First-principles data

Task: estimate the r2SCAN+U result for Cu$_{3}$MgMn$_{4}$O$_{12}$ (Im-3).
Answer: volume per atom 9.2 Å³ per atom